At the r²SCAN level, Ca₃Ir₂Ge₃ (space group Cmcm) shows a Ca 3d partial density of states at the Fermi level per eV per Ca atom of 0.31, an Ir 5d partial density of states at the Fermi level per eV per Ir atom of 0.59, a Ge 4s partial density of states at the Fermi level per eV per Ge atom of 0.031 and a Ge 4p partial density of states at the Fermi level per eV per Ge atom of 0.52.
At the r²SCAN level, CaLa₄Mg₅ (space group P4/mmm) shows a La–Mg nearest-neighbor distance of 3.44 Å and a Ca–Mg nearest-neighbor distance of 3.45 Å.